Task: estimate the ωB97M-V without VV10//ωB97X-D3(BJ) result for gaseous IO (name: iodine monoxide).
Answer: permanent electric dipole moment 2.39 D

Task: estimate the r2SCAN-D4//ωB97X-D3(BJ) result for gaseous Hf(NEtMe) (name: (ethylmethylamido)hafnium) (remark: not checked against measurements).
Answer: VIE 5.91 eV and AIE 5.79 eV

Q: What does ωB97M-V//ωB97X-D3(BJ) give for the gas-phase dissociation GaMe3(NHMe2)⁺ → GaMe3⁺ + HNMe2 (remark: not checked against measurements)?
A: The fragmentation energy at 0 K is 1.74 eV.

Q: What does PW6B95-D3(BJ)//ωB97X-D3(BJ) give for gas-phase ligand exchange between MoO2I2 and SiH2Cl2 to form MoH(O)2I and SiHCl2I (remark: not checked against measurements)?
A: The 298 K reaction enthalpy is 61.9 kJ mol⁻¹.

Q: What does r2SCAN-D4//ωB97X-D3(BJ) give for the gas-phase protolysis TiF4 + HCl → TiClF3 + HF (remark: the same calculation in ωB97M-V missed its lab check on activation energies)?
A: The singlet TS enthalpy relative to isolated reactants (T = 298 K) is 33.3 kJ mol⁻¹.

Task: estimate the PBE0-D3(BJ) result for the gas-phase reaction ZnMe(tBu) → ZnHMe + Me2C=CH2 (remark: not checked against measurements).
Answer: ΔH_298K for the reaction 77.2 kJ mol⁻¹ and reaction entropy at 298 K and 1 bar 153 J/(mol K)

Q: What does HSE06 give for a Ga dangling bond (backed by three As) with added Cl near the interface of Al2O3 on In0.5Ga0.5As(110) (0.8 Å into the In0.5Ga0.5As from interface 2, the lower (110) face of In0.5Ga0.5As against Al2O3) (remark: one site in one model; the site was built around H, so may be tight; a lower structure may be missing; the passivant also bonds to other atoms; includes a wider rearrangement of the stack; not checked against measurements)?
A: The defect passivation energy with a reservoir of Cl2 molecules and a mid-gap Fermi level in In0.5Ga0.5As (negative for an exothermic reaction) is -2.44 eV and the passivation reaction energy (negative if exothermic) from HCl, releasing 1/2 H2 (Fermi level at mid-gap of In0.5Ga0.5As) is -1.46 eV.

Task: estimate the RPBE//r2SCAN+rVV10 result for an inhibitor layer of HCOOH (bound by HCOOH → CHO2* + ½ H2) on clean Ru(0001) surface (1.57 nm² cell) (remark: r2SCAN+rVV10 missed its lab check on layers' densities and losses).
Answer: differential adsorption reaction energy per molecule, 5.1 → 6.3 molecules/nm² (negative = exothermic) -0.35 eV, differential adsorption reaction energy per molecule, 6.3 → 7 molecules/nm² (negative = exothermic) 0.08 eV, differential adsorption reaction energy per molecule, 7 → 7.6 molecules/nm² (negative = exothermic) 0.49 eV and differential adsorption reaction energy per molecule, 7.6 → 8.3 molecules/nm² (negative = exothermic) 1.29 eV